Simulation summary

According to r²SCAN+rVV10, a (02-21)-oriented rhombohedral Cd2RbCsBr6 surface (R32, #155) has a surface energy of 0.27 J/m².